According to DFT-HSE06, Hf₃Sb [I4̄, tetragonal] (r2SCAN lattice parameters and atomic positions) has a product ρλ of resistivity and mean free path (constant mean free path, along a) of 69.2 ×10⁻¹⁶ Ω m², a product ρλ of resistivity and mean free path (constant mean free path, along c) of 28.6 ×10⁻¹⁶ Ω m² and a product ρλ of resistivity and mean free path (constant mean free path, from the conductivity's mean over directions) of 47.0 ×10⁻¹⁶ Ω m².
According to DFT-HSE06, Lu₅Ge₃C [P6₃/mcm, hexagonal] (r2SCAN lattice parameters and atomic positions) has a product ρλ of resistivity and mean free path (constant mean free path, along a) of 55.8 ×10⁻¹⁶ Ω m², a product ρλ of resistivity and mean free path (constant mean free path, along c) of 14.7 ×10⁻¹⁶ Ω m² and a product ρλ of resistivity and mean free path (constant mean free path, from the conductivity's mean over directions) of 28.8 ×10⁻¹⁶ Ω m².
According to DFT-r2SCAN, Chevrel-phase Mo₆TlSe₈ (r2SCAN lattice parameters and atomic positions) has a product ρλ of resistivity and mean free path (constant mean free path, along a) of 51.8 ×10⁻¹⁶ Ω m², a product ρλ of resistivity and mean free path (constant mean free path, along c) of 43.0 ×10⁻¹⁶ Ω m² and a product ρλ of resistivity and mean free path (constant mean free path, from the conductivity's mean over directions) of 48.5 ×10⁻¹⁶ Ω m².
At the DFT-HSE06 level, L12 AuCu₃ (r2SCAN lattice parameters and atomic positions) shows a product ρλ of resistivity and mean free path (constant mean free path) of 9.50 ×10⁻¹⁶ Ω m².
At the r2SCAN with spin–orbit coupling level, ReGe₂ [C2/m, monoclinic] (r²SCAN geometry, b < c < a setting) shows a product ρλ of resistivity and mean free path (constant mean free path, from the conductivity's mean over directions) of 54.1 ×10⁻¹⁶ Ω m².
According to DFT-r2SCAN, LaPd2Si2 [I4/mmm] (r2SCAN structure) has a product ρλ of resistivity and mean free path (constant mean free path, along a) of 15.4 ×10⁻¹⁶ Ω m², a product ρλ of resistivity and mean free path (constant mean free path, along c) of 8.59 ×10⁻¹⁶ Ω m² and a product ρλ of resistivity and mean free path (constant mean free path, from the conductivity's mean over directions) of 12.2 ×10⁻¹⁶ Ω m².
According to r2SCAN with spin–orbit coupling, Zr2SnC MAX phase [P63/mmc] (r2SCAN structure) has a product ρλ of resistivity and mean free path (constant mean free path, along a) of 12.4 ×10⁻¹⁶ Ω m², a product ρλ of resistivity and mean free path (constant mean free path, along c) of 25.2 ×10⁻¹⁶ Ω m² and a product ρλ of resistivity and mean free path (constant mean free path, from the conductivity's mean over directions) of 14.9 ×10⁻¹⁶ Ω m².
At the TASK level, antifluorite Rh₂As (remark: not checked against measurements) shows a product ρλ of resistivity and mean free path (constant mean free path) of 10.3 ×10⁻¹⁶ Ω m².
According to DFT-PBEsol, Ni₅SrP₃ [Cmcm, orthorhombic] (DFT-r2SCAN optimised structure, a0 < c0 < b0) has a product ρλ of resistivity and mean free path (constant mean free path, along a) of 15.3 ×10⁻¹⁶ Ω m², a product ρλ of resistivity and mean free path (constant mean free path, along b) of 29.1 ×10⁻¹⁶ Ω m², a product ρλ of resistivity and mean free path (constant mean free path, along c) of 23.2 ×10⁻¹⁶ Ω m² and a product ρλ of resistivity and mean free path (constant mean free path, from the conductivity's mean over directions) of 21.0 ×10⁻¹⁶ Ω m².
According to DFT-PBEsol, Sc3P [Pnma] (r2SCAN structure, axes c < a < b) has a product ρλ of resistivity and mean free path (constant mean free path, along a) of 42.8 ×10⁻¹⁶ Ω m², a product ρλ of resistivity and mean free path (constant mean free path, along b) of 46.6 ×10⁻¹⁶ Ω m², a product ρλ of resistivity and mean free path (constant mean free path, along c) of 53.3 ×10⁻¹⁶ Ω m² and a product ρλ of resistivity and mean free path (constant mean free path, from the conductivity's mean over directions) of 47.2 ×10⁻¹⁶ Ω m².
At the DFT-r2SCAN level, Pd3In [Pm-3m] (r2SCAN structure) shows a product ρλ of resistivity and mean free path (constant mean free path) of 9.95 ×10⁻¹⁶ Ω m².
According to DFT-PBEsol, PdSbSe [P2₁3, cubic] (r2SCAN lattice parameters and atomic positions) has a product ρλ of resistivity and mean free path (constant mean free path) of 23.6 ×10⁻¹⁶ Ω m².
At the DFT-HSE06 level, Al₂Au₂Sr [P4/nmm, tetragonal] (r2SCAN lattice parameters and atomic positions) shows a product ρλ of resistivity and mean free path (constant mean free path, along a) of 10.9 ×10⁻¹⁶ Ω m², a product ρλ of resistivity and mean free path (constant mean free path, along c) of 29.7 ×10⁻¹⁶ Ω m² and a product ρλ of resistivity and mean free path (constant mean free path, from the conductivity's mean over directions) of 13.8 ×10⁻¹⁶ Ω m².
According to r2SCAN with spin–orbit coupling, In₄Rh₂Hf₅ [Pbam, orthorhombic] (DFT-r2SCAN optimised structure, c0 < a0 < b0) has a product ρλ of resistivity and mean free path (constant mean free path, along a) of 81.2 ×10⁻¹⁶ Ω m², a product ρλ of resistivity and mean free path (constant mean free path, along b) of 225 ×10⁻¹⁶ Ω m², a product ρλ of resistivity and mean free path (constant mean free path, along c) of 15.1 ×10⁻¹⁶ Ω m² and a product ρλ of resistivity and mean free path (constant mean free path, from the conductivity's mean over directions) of 36.1 ×10⁻¹⁶ Ω m².
According to DFT-HSE06, Cu₂BaAs₂ [I4/mmm, tetragonal] (r2SCAN lattice parameters and atomic positions) has a product ρλ of resistivity and mean free path (constant mean free path, along a) of 13.6 ×10⁻¹⁶ Ω m², a product ρλ of resistivity and mean free path (constant mean free path, along c) of 28.4 ×10⁻¹⁶ Ω m² and a product ρλ of resistivity and mean free path (constant mean free path, from the conductivity's mean over directions) of 16.4 ×10⁻¹⁶ Ω m².
According to DFT-PBEsol, Zr₅Te₄ [I4/m, tetragonal] (r2SCAN lattice parameters and atomic positions) has a product ρλ of resistivity and mean free path (constant mean free path, along a) of 24.8 ×10⁻¹⁶ Ω m², a product ρλ of resistivity and mean free path (constant mean free path, along c) of 27.1 ×10⁻¹⁶ Ω m² and a product ρλ of resistivity and mean free path (constant mean free path, from the conductivity's mean over directions) of 25.5 ×10⁻¹⁶ Ω m².
At the r2SCAN with spin–orbit coupling level, Ir₃CaSi₇ [R3̄c, rhombohedral] (r2SCAN lattice parameters and atomic positions) shows a product ρλ of resistivity and mean free path (constant mean free path, along a) of 29.5 ×10⁻¹⁶ Ω m², a product ρλ of resistivity and mean free path (constant mean free path, along c) of 56.7 ×10⁻¹⁶ Ω m² and a product ρλ of resistivity and mean free path (constant mean free path, from the conductivity's mean over directions) of 35.1 ×10⁻¹⁶ Ω m².
According to DFT-HSE06, CuMg₂ [Fddd, orthorhombic] (structure optimized with r2SCAN, axes chosen so that c > b > a) has a product ρλ of resistivity and mean free path (constant mean free path, along a) of 11.9 ×10⁻¹⁶ Ω m², a product ρλ of resistivity and mean free path (constant mean free path, along b) of 14.2 ×10⁻¹⁶ Ω m², a product ρλ of resistivity and mean free path (constant mean free path, along c) of 16.8 ×10⁻¹⁶ Ω m² and a product ρλ of resistivity and mean free path (constant mean free path, from the conductivity's mean over directions) of 14.0 ×10⁻¹⁶ Ω m².
At the DFT-r2SCAN level, ScPtZn [Cmcm] (r2SCAN structure, axes a < c < b) shows a product ρλ of resistivity and mean free path (constant mean free path, along a) of 9.85 ×10⁻¹⁶ Ω m², a product ρλ of resistivity and mean free path (constant mean free path, along b) of 18.2 ×10⁻¹⁶ Ω m², a product ρλ of resistivity and mean free path (constant mean free path, along c) of 14.5 ×10⁻¹⁶ Ω m² and a product ρλ of resistivity and mean free path (constant mean free path, from the conductivity's mean over directions) of 13.3 ×10⁻¹⁶ Ω m².
At the DFT-r2SCAN level, hexagonal YPdAl [P-62m] (r2SCAN structure) shows a product ρλ of resistivity and mean free path (constant mean free path, along a) of 19.0 ×10⁻¹⁶ Ω m², a product ρλ of resistivity and mean free path (constant mean free path, along c) of 8.10 ×10⁻¹⁶ Ω m² and a product ρλ of resistivity and mean free path (constant mean free path, from the conductivity's mean over directions) of 13.1 ×10⁻¹⁶ Ω m².
At the LAK level, CsCl-type RhTi (remark: not checked against measurements; the lattice has imaginary phonons at 295 K in one or more functionals) shows a product ρλ of resistivity and mean free path (constant mean free path) of 5.42 ×10⁻¹⁶ Ω m².
At the DFT-r2SCAN level, Cs [Fm-3m] (r2SCAN structure) shows a product ρλ of resistivity and mean free path (constant mean free path) of 31.6 ×10⁻¹⁶ Ω m².
At the RPBE level, AlCu₃ [Pmmn, orthorhombic] (with lattice parameters ordered a < b) (remark: not checked against measurements) shows a product ρλ of resistivity and mean free path (constant mean free path, along a) of 7.09 ×10⁻¹⁶ Ω m², a product ρλ of resistivity and mean free path (constant mean free path, along b) of 8.38 ×10⁻¹⁶ Ω m², a product ρλ of resistivity and mean free path (constant mean free path, along c) of 7.92 ×10⁻¹⁶ Ω m² and a product ρλ of resistivity and mean free path (constant mean free path, averaged over directions) of 7.76 ×10⁻¹⁶ Ω m².
According to DFT-HSE06, epsilon1-Cu3Ge [Pmmn] (r2SCAN structure, axes a < c < b) has a product ρλ of resistivity and mean free path (constant mean free path, along a) of 8.71 ×10⁻¹⁶ Ω m², a product ρλ of resistivity and mean free path (constant mean free path, along b) of 9.29 ×10⁻¹⁶ Ω m², a product ρλ of resistivity and mean free path (constant mean free path, along c) of 10.8 ×10⁻¹⁶ Ω m² and a product ρλ of resistivity and mean free path (constant mean free path, from the conductivity's mean over directions) of 9.52 ×10⁻¹⁶ Ω m².